Calculated properties

As2Bi4GaIn5 in C2 / rVV10 / computed band gap Eg: 0.00 eV
CoNb2 in I4/mcm, +1.5% biaxial strain in the (110) plane / PBEsol / computed band gap Eg: 0.00 eV